GFN1-xTB (tight binding) predicts that SiGe (Cm) (+1.5% uniaxial strain along [100]) (remark: doubtful: the gap is so narrow that the bands may be crossed or inverted) has a calculated minimum direct band gap of 0.241 eV.
HSE06@PBE predicts that MgS₂Sr (R-3m) (+2% uniaxial strain along [11-20], other dimensions held) has a calculated minimum direct band gap of 3.926 eV.
PW91 predicts that K2VSbO6 (Fm-3m) (at 9 GPa) has a calculated minimum direct band gap of 1.169 eV.
GW (G0W0@PBE) gives B1 CsI (+2% biaxial strain in the (111) plane) a calculated minimum direct band gap of 5.923 eV. Experimentally, unstrained CsI (Pm-3m) has a band gap of 6.2 eV.